Simulation summary

delafossite silver indium oxide (R-3m), Bi substituting for Ag, 1 out of 7 by DFT (LDA) (remark: doubtful: it includes the strain energy of another functional's geometry) → substitution energy E<sub>sub</sub> 0.3 eV
BaTaSe3 (P63/mmc), K substituting for Ba, 1 in 6 by DFT-r2SCAN → substitution energy E<sub>sub</sub> 1.6 eV
C38-type manganese aluminum germanide, Fe substituting for Al, 1 out of 8 by DFT-PBEsol → substitution energy E<sub>sub</sub> 0.7 eV
Ta<sub>2</sub>WMoSe<sub>8</sub> (P1), As substituting for Se (site 7 of 8), 1 out of 16 by optB88-vdW (remark: doubtful: it includes the strain energy of another functional's geometry) → substitution energy E<sub>sub</sub> 1.6 eV